Computed values

bond-breaking step CH3OH* → CH2OH* + hydrogen adatom on ruthenium (10-15) with a preadsorbed C2H5 density of 5.9 nm⁻², 1.35 nm² cell by harmonic transition-state theory on rev-vdW-DF2 (remark: this method missed its lab check on clean surfaces' barriers; the layer rearranges into a higher form than its reference, and a lower one may exist; the layer rearranges into a lower form than its reference; the layer has a lower arrangement that the search missed; the barrier may be too high, as the path starts above the reactants' lowest state; the search may have missed a lower arrangement of the layer) -> log10 of the reverse rate coefficient in s⁻¹ per surface site at 300 °C, for unit coverages of the reacting species 3.3
reaction Ir(MeCp)* + O* → Ir(cyclo[C(CH2)CHCHCHCH])* + OH* on Ir(211) by harmonic transition-state theory on r²SCAN+rVV10//rev-vdW-DF2 (remark: the same calculation in rev-vdW-DF2 missed its lab check on barriers; an adsorbate's ring lies on the surface, and has nearly left its metal) -> log10 of the reverse rate coefficient in s⁻¹ per surface site at 300 °C, for unit coverages of the reacting species -3.3
surface reaction Si2H6_ad → SiH3SiH2_ad + H_ad on Si-terminated Mo3Si(110) in the presence of 7.4 coadsorbed Br per nm², 1.35 nm² cell by harmonic transition-state theory on rev-vdW-DF2 (remark: this method missed its lab check on clean surfaces' barriers; the layer rearranges into a higher form than its reference, and a lower one may exist; an adsorbed state may be short-lived) -> log10 of the reverse rate coefficient in s⁻¹ per surface site at 300 °C, for unit coverages of the reacting species 6.9
reaction Si2H6* → 2 SiH3* on Ni-terminated δ-Ni2Si(100) (axes b < a < c) precovered with 5.7 CO per nm², 1.05 nm² cell by harmonic transition-state theory on r²SCAN+rVV10//rev-vdW-DF2 (remark: the same calculation in rev-vdW-DF2 missed its lab check on clean surfaces' barriers; the layer rearranges into a higher form than its reference, and a lower one may exist) -> log10 of the reverse rate coefficient in s⁻¹ per surface site at 300 °C, for unit coverages of the reacting species 1.4, log10 γ (reaction probability per gas-phase collision with the surface, no blocking by the layer, 300 °C) 0.0